Calculated properties

Calculations on a C atom (bonded to 2 H, C and Ga, and to Hf of the surface) of intact adsorbed GaEt3 on clean m-HfO2(-111) (coverage 0.76 per nm²) with PBEsol ΔSCF on r2SCAN+rVV10 geometries (remark: not checked against measurements) yield a core-level C 1s binding-energy shift (relative to C bonded to 2 H, C and Ga in gaseous GaEt3) of -0.75 eV.

With LAK on r2SCAN geometries, we obtain for a Zn atom (bonded to 4 O; to 5 O without the defect; 2.49 Å from the defect) at an O vacancy holding two H (charge +2; as one H on metal and a hydroxyl; the missing O was bonded to 1 In, 1 Ga and 2 Zn; nearest metals Ga at 1.9 Å, Zn at 2.1 Å, Zn at 2.5 Å, In at 2.6 Å and Ga at 3.5 Å) in amorphous InGaZnO4 (cooled at 3 K/ps) (remark: such values missed their lab check; a learned potential made the glass; includes a lasting rearrangement of the glass) a quadrupole coupling C_Q of ⁶⁷Zn of 26.3 MHz.

Calculations on a cluster of 4 Al atoms on Si(111) with each top Si atom bonded to one CH3 (unreacted with the surface) with r2SCAN+rVV10 (remark: this method missed its lab check) yield an energy of the heaped or upright form less the flat-lying form of 0.07 eV.

With r2SCAN + Landauer transport, we obtain for asymmetric Σ75 boundary between bcc Mo grains with (3 -4 0) and (2 -11 10) boundary planes, misorientation 52.2°, with an interstitial N atom (site ranked 47 of 147 from the most stable by a learned potential, 0.67 solute atoms per nm²) (remark: this method missed its lab check on pure metals' clean boundaries) a specific resistance added to the clean boundary's of 0.059 fΩ m², a specific resistance of 1.00 fΩ m², a mean electron reflection probability (incident from the (3 -4 0) grain) of 54.5 %, a mean electron reflection probability (incident from the (2 -11 10) grain) of 53.8 % and a Landauer conductance per area of 0.5399 ×10¹⁵ S/m².

Calculations on atomic Cl adsorbed on Co/Si-terminated CoSi(100) with rev-vdW-DF2 yield a shortest bond from adsorbate Cl to surface Si of 2.25 Å and a shortest bond from adsorbate Cl to surface Co of 2.38 Å.

Calculations on an O atom (bonded to 4 In; 3.24 Å from the defect) at an O vacancy holding one H (charge -1; as H on metal; the missing O was bonded to 3 In; nearest metals In at 2.0 Å, In at 2.0 Å, In at 2.2 Å, In at 3.3 Å and In at 3.8 Å) in amorphous In-Zn oxide (In:Zn = 2:1) with HSE06 on r2SCAN geometries (remark: such values missed their lab check; a learned potential made the glass; the structure isn't a minimum in HSE06; it may ionize in a larger cell; metals trap two of the electrons, and in HSE06 such forms are almost never as stable as charge +1; includes a lasting rearrangement of the glass) yield a quadrupole coupling C_Q of ¹⁷O of 2.55 MHz.

Calculations on gaseous GeCpMe3 (name: (cyclopentadienyl)trimethylgermane) with binary-encounter-Bethe (BEB) theory on Hartree-Fock orbitals with an ωB97M-V threshold (remark: not checked against measurements) yield a peak total electron-impact ionization cross section of 23.2 Å² and an electron energy at the peak of the ionization cross section of 72 eV.

With r2SCAN+rVV10, we obtain for a freestanding GeO2 thin film with (100) surfaces and 6 cation layers derived from the orthorhombic α-PbO2-type structure (Pbcn) (indexed on a 4.3 × 5.3 × 4.8 Å cell, bare) (remark: not checked against measurements) a mean cation Bader charge in cation layer 1 (counted from the surface, mean of both faces) of 2.46 e, a mean cation Bader charge in cation layer 2 (counted from the surface, mean of both faces) of 2.58 e and a mean cation Bader charge in cation layer 3 (counted from the surface, mean of both faces) of 2.58 e.

With r2SCAN + a Boltzmann size-effect model, we obtain for hexagonal Ti5Si3 (averaged over orientations, single crystal with fully diffuse surfaces) (remark: not checked against measurements; its bulk resistivity comes from a calculation that missed its lab check) a thin-film resistivity at 295 K (5 nm thick) of 73.5 μΩ cm, a thin-film resistivity at 295 K (10 nm thick) of 61.5 μΩ cm, a thin-film resistivity at 295 K (20 nm thick) of 55.7 μΩ cm and a thin-film resistivity at 295 K (50 nm thick) of 52.5 μΩ cm.

With optB88-vdW//r2SCAN+rVV10, we obtain for the reaction O-[C5H13O2Si]* + MoO2Cl2 → O-MoOCl2(O[C5H13O2Si])* at a full inhibitor layer of trimethoxy(propyl)silane (bound by Si(nPr)(OMe)3 + H* → SiC5H13O2* + CH4O; 1.6 per nm²) on amorphous Ta2O5 with 4.7 OH per nm² (1.27 nm² cell) (remark: not checked against measurements; one patch of a glass that a learned potential made; the slab has a lower form) a transition-state energy (relative to the separated reactants) of 0.38 eV, an activation barrier (from the adsorbed state) of 1.36 eV and a reaction energy (from the separated reactants to the adsorbed products) of -0.80 eV.

Calculations on an In atom (neighbours O at 2.08, 2.13, 2.14 and 2.15 Å; nearest metal Ga at 3.08 Å; 1.92 Å from the defect) at an O vacancy (charge +1; the missing O was bonded to 4 In; nearest metals In at 1.9 Å, In at 2.1 Å, In at 2.3 Å, In at 2.8 Å and Zn at 3.8 Å) in a-In–Ga–Zn–O with cation ratio In:Ga:Zn = 3:1:1 with r²SCAN (remark: a learned potential made the glass; the structure isn't a minimum in HSE06; this form is never the stable one in HSE06) yield a net s spin on the atom (in its PAW sphere) of 0.029 electrons, a net p spin on the atom (in its PAW sphere) of 0.029 electrons and a net d spin on the atom (in its PAW sphere) of 0.012 electrons.

Calculations on interstitial O near the interface of amorphous Al2O3 on amorphous InGa3Zn2O8 (0.9 Å into the amorphous InGa3Zn2O8 from interface 2, bonded to 1 Al + 1 In + 1 O at charge +2, bonded to 1 Ga + 1 In + 1 Zn at charge -2) with HSE06 (remark: one site in one model; a metastable level; the glass itself may hold the carrier; this method missed its lab check; includes rebonding) yield a vertical level above valence band of amorphous InGa3Zn2O8 (charge +1 to 0) of 2.84 eV, a relaxation energy after the vertical transition (charge +1 to 0) of 2.22 eV and a mass-weighted displacement ΔQ between the charge states (+1/0) of 13.8 amu^½ Å.

With HSE06 on r2SCAN+rVV10 geometries, we obtain for Ti-doped polar orthorhombic HfO2 (Pca2₁) with Ti on 6.25% of cation sites (clamped to the polar phase's (111) plane at -3% biaxial strain, in its own lowest orientation, one quasi-random Hf30Ti2O64 cell) (remark: not checked against measurements) an energy relative to the polar Pca21 film of -1.0 meV per formula unit.

With a collision-limit estimate on CCSD(T)//PBE0-D3(BJ) with Lindemann falloff, we obtain for the gas-phase reaction Al(N(CH3)2)(C2H5)2 → Al(N(CH3)2)(C2H5)(CH2) + CH3 (remark: not checked against measurements) a log10 of an upper bound on the rate constant in s⁻¹ (300 °C, in 100 Pa of N2) of -11.9.

With ωB97M-V//ωB97X-D3(BJ), we obtain for the gas-phase dissociation SnCl3(NiPr2)⁺ → SnCl3 + NiPr2⁺ (rearranged) (remark: not checked against measurements; the ion is at best metastable) a dissociation energy at 0 K of -0.32 eV.

Calculations on one Pt atom on free-standing monolayer 1H-MoS2 with one S vacancy in the upper face, at 2% biaxial tension with RPBE on r2SCAN+rVV10 geometries (remark: the same calculation in r2SCAN+rVV10 missed its lab check) yield a binding energy (at its deepest site, against the free atom, positive if bound) of 4.77 eV, an energy relative to the free atom (at the transition state for passing through) of -0.11 eV, an energy relative to an adatom on the pristine sheet (at its deepest site) of -2.48 eV and an energy relative to an adatom on the pristine sheet (at the transition state for passing through) of 2.18 eV.